Simulation summary

Within rev-vdW-DF2, the point defect v(Se)[0] (next to 3 Sb) in GeSb2Se2Te2 in R3m (28-atom cell) is found to have a mean outward NN displacement Δr around the defect of -0.070 Å and a max. displacement of host atoms of 0.152 Å.
The point defect Pb(In) in Mo3InTe3 in P63/m (1 in 4) was studied in revPBE (remark: doubtful: it includes the strain energy of another functional's geometry), where its energy of substitution equals 0.7 eV.
The (010) facet of MoPt2-type VNi2 (8.8 Å film) was studied in GGA-PBE, where its work function Φ equals 4.0 eV.
Within GGA-PBEsol, the point defect Mn(Co) in CoAgCu in P3m1 (11.1% Mn) (remark: not the ground state) is found to have a DOS within ~0.4 eV of EF of 0.777 states/eV per atom, an electron spin polarization in an energy window around EF of -60.33 %, a total magnetic moment per cell of 16.77 Bohr magnetons and a maximum local spin moment of 3.480 Bohr magnetons.
Within CHGNet 0.3.0 (machine-learned potential), the (11-20) surface of CoPd in R-3m (6.7 Å film) is found to have a specific surface energy of 1.3 J m⁻².
The point defect Cd(Pd) in C15 CaPd2 in Fd-3m (1 in 16) was studied in LAK, where its DOS within ~0.4 eV of EF equals 0.450 states/eV per atom.
Within GGA-PBE, a nanosheet of HfSSe is found to have an ionization potential (IP) of 6.7 eV.
Within PET-OMat-S (machine-learned potential), CrFe4 in C2/m is found to have a V/N of 11 Å³/atom.
The (010) facet of beta-AuSe in C2/m (3.8 Å film) was studied in GGA-PBEsol (remark: doubtful), where its work function Φ equals 4.4 eV.
The (001) facet of rock-salt AgCl in Fm-3m (8.4 Å film) was studied in GGA-PBEsol, where its specific surface energy equals 0.3 J m⁻².
A nanosheet of BN in Fmm2 (3 layers) was studied in rev-vdW-DF2, where its average nearest-neighbour interatomic distance equals 1.449 Å, its z_max − z_min of the atomic positions equals 6.619 Å and its average interlayer distance d equals 3.309 Å.
Within PBEsol+D3, a (110) slab of K (about 11 Å thick, with Pb for the outermost K) is found to have a work function Φ of 4.3 eV.